Calculated properties

| Crystal | Space group | Case | Functional | Remark | Result |
|---|---|---|---|---|---|
| ordered Ga0.75Al0.25N | R-3m | - | PBE | doubtful | mh* (harmonic average over directions) 0.726 m₀ |
| K2LiBiCl6 | P4/mmm | - | PBE | - | mh* (harmonic average over directions) 1.989 m₀; C11 60.75 GPa; C12 7.77 GPa; C13 7.32 GPa; C33 24.46 GPa |
| Ge2Sc2Te5 | P-3m1 | - | LDA | - | mh* (harmonic average over directions) 0.531 m₀ |
| BiO6ScSr2 | Imm2 | - | PBE | doubtful | mh* (harmonic average over directions) 1.210 m₀ |
| ordered Hf0.5Zr0.25Ti0.25O2 | Cm | under biaxial strain of -3% in the (010) plane | r2SCAN | - | mh* (harmonic average over directions) 2.532 m₀; average in-plane normal stress (+ tensile, − compressive) -12.45 GPa |
| pyrochlore Hg2O7Ta2 | - | - | PBEsol | doubtful | mh* (harmonic average over directions) 1.229 m₀ |
| HfSiN2O | P21 | - | PBE+U | - | mh* (harmonic average over directions) 2.646 m₀ |
| SrPbAsBr | Pmm2 | at 1.5 GPa | PBE+D3(BJ) | - | mh* (harmonic average over directions) 0.810 m₀ |